Simulation summary

Compound & Symmetry & Case & Method & Remark & Result & experiment \\
\hline
Ag$_2$HgZrS$_2$Te$_2$ & C2 & - & PET-MAD-S 1.6 (machine-learned potential) & - & shear modulus (Hill average) 9.44 GPa; Young's modulus (Hill average) 26.42 GPa; Poisson's ratio (Hill average) 0.400; longitudinal speed of sound in a polycrystal 3.087 km/s; transverse speed of sound in a polycrystal 1.261 km/s; elastic Debye temperature 138.5 K & - \\
CoIr3Ge2 & P3m1 & - & PET-OMat-S (machine-learned potential) & - & shear modulus (Hill average) 61.39 GPa; Young's modulus (Hill average) 167.1 GPa; elastic constant C11 323.4 GPa; elastic constant C12 207.2 GPa; elastic constant C13 143.8 GPa; elastic constant C33 225.6 GPa & - \\
InMn$_2$Rh$_3$ & P4/mmm & +0.8% [001] uniaxial strain & EV93 & - & net moment 1.39 μB/atom & - \\
C38-type MnAlGe & - & +1% [100] uniaxial strain & rev-vdW-DF2+SOC & - & density of states within about 0.2 eV of the Fermi level 0.564 states/eV per atom; largest spin moment on one atom 1.738 μB; largest orbital moment on one atom, in size 0.021 μB & unstrained MnAlGe (Cu2Sb type, P4/nmm): ordered moment = 1.7 μB (for Mn, M(I) site) \\
Ti$_4$N$_3$ & I4/mmm & - & HSE06 & - & density of states within about 0.2 eV of the Fermi level 0.356 states/eV per atom & - \\
SrZnGe$_2$O$_6$ & R$\bar{3}$ & - & r2SCAN & - & bulk modulus 117 GPa & - \\
TiVO$_3$ & Pm$\bar{3}$m & - & r2SCAN & not the ground state & density of states within about 0.2 eV of the Fermi level 0.635 states/eV per atom; spin polarisation near the Fermi level 99.99 %; largest spin moment on one atom 2.753 μB & - \\
Ca$_2$SnO$_4$ & Pbam & +1.5% (010) biaxial strain & HSEsol & - & calculated band gap 4.21 eV & unstrained Ca2SnO4 (Pbam): band gap = 5.05 eV \\